crystal	symmetry	case	functional	mean atomic volume [Å³/atom]
ordered CuInS₀.₅Te₀.₅Se	C2, No. 5	-	r2SCAN meta-GGA	25.0
AgCuInSc	F4̄3m, No. 216	ε_biax = -1% in the (001) plane	SG4	17.2